DFT results

| crystal | symmetry | functional | remark | magnetic moment [Bohr magnetons per atom] |
|---|---|---|---|---|
| ThScCsBTe<sub>2</sub> | P3m1 | r²SCAN | the magnetic order is undecided | 0.00 |
| Al<sub>2</sub>CuPN<sub>4</sub> | Pmn2<sub>1</sub> | r²SCAN | - | 0.00 |